Calculated properties

At the r2SCAN meta-GGA level, Hg2Mg2Ag3Tl5Na2S14 (space group #12) shows a net magnetic moment of 0.00 μB per atom.
According to r2SCAN meta-GGA, ReW5KAsTe7 (space group #1) has a volume of 25.8 Å³ per atom.
According to r2SCAN meta-GGA, SnB4O7 (space group #2) has a density of 2.87 g/cm³, an energy above competing phases of 24 meV/atom and a cohesive energy of 6.34 eV/atom. In the lab, SnB4O7 (β, Pmn21) shows a density of 4.44 g/cm³ (calculated from X-ray cell).
At the r²SCAN+rVV10 level, GaLa4Te3 (space group #221) shows a volume of 33.1 Å³ per atom.